Computed values

At the r²SCAN ΔSCF on r²SCAN+rVV10 geometries level, an O atom (bonded to C, and to 2 Hf of the surface) of intact adsorbed hexafluoroacetylacetone (enol) on clean m-HfO<sub>2</sub>(001) (at a coverage of 0.95/nm²) (remark: its lab check passed, but had no case like this; the surface is metastable, as it has a lower form; at best metastable, as a reacted form is lower; a bond of the surface opens) shows an E<sub>B</sub>(O 1s) (adsorbate-free surface E<sub>vac</sub> = 0, calibrated to one experimental line) of 537.96 eV, an O 1s core-level shift with respect to the substrate line of 1.91 eV, an initial-state O 1s chemical shift referenced to the substrate signal of 1.15 eV and a final-state component of the O 1s CLS (referenced to the substrate line) of 0.76 eV.

According to HSE06 ΔSCF on r²SCAN+rVV10 geometries, a surface O atom (bonded to H and Si, and to Ta of the adsorbate; donating an H bond to O; 0.2 Å below the adsorbate-free surface's top heavy atom) beside intact adsorbed TaBr5 on α-cristobalite SiO2(101) with 4.9 single silanols per nm² (coverage 0.61 per nm²) (remark: its lab check passed, but had no case like this) has an E<sub>B</sub>(O 1s) (adsorbate-free surface E<sub>vac</sub> = 0, calibrated to one experimental line) of 539.09 eV and an O 1s core-level shift with respect to the substrate line of 1.14 eV.